Calculated properties

When InAl4BN6 (P3m1) is calculated with GLLB-SC, the effective mass of electrons is 0.50 m0.
We ran PBE on KScZr2O6 (Pmm2) and found that its effective mass of electrons is 2.80 m0.
We ran WC on Ga3SbN4 (Cm) (remark: doubtful: the gap is so narrow that the bands may be inverted) and found that its effective mass of electrons is 0.34 m0.
When LiAgCO3 (P1) (ordered, space group P1, 67% unlike pairs) is calculated with PBEsol+D3 (remark: doubtful: it relaxed to a cell whose proportions differ from the given one's by over 8%), the effective mass of electrons is 0.88 m0.